Crystal & Symmetry & Case & Method & Remark & Result \\
\hline
strontium silver gold antimonide (Sr3AgAu2Sb3) & P6_3/mmc & - & r2SCAN meta-GGA & - & volume 28.4 Å³ per atom \\
CeBC3 & Cmmm & - & DFT (PBE) & - & largest atomic moment 0.55 μB; magnetisation 0.00 T; size of the spin polarisation at Fermi level 0.0 %; lead of parallel spins over the best other order -2 meV per magnetic atom \\
calcium aluminum carbide (CaAl2C2) & P-3m1 & - & DFT (PBE) & - & net magnetic moment 0.00 μB per atom \\
CaCuF4 & I4/mcm & - & r2SCAN meta-GGA & - & spin polarisation of a current along its best direction 0.0 %; largest altermagnetic splitting 0.00 eV; mean altermagnetic splitting 0.000 eV; lead of the best altermagnetic order over the best other -1.8 meV per magnetic atom \\
TeO3 & R-3c & gap: HSE06, wavelength: 589, thickness: 500 & r2SCAN with independent particles and HSE06's gap, where absorption reaches 1 per μm & 0.43 eV above the gap & photon energy at which absorption reaches 1 per μm 3.37 eV \\
Sr3V2H2O5 & I4/mmm & - & r2SCAN meta-GGA & - & net magnetic moment 0.00 μB per atom \\
CaU2TeO10 & P1 & - & r2SCAN meta-GGA & - & volume 15.4 Å³ per atom \\
intermetallic MnCo2 & I4/mmm & - & r2SCAN meta-GGA & - & largest atomic moment 3.42 μB; magnetisation 2.35 T; size of the spin polarisation at Fermi level 23 %; lead of parallel spins over the best other order 263 meV per magnetic atom \\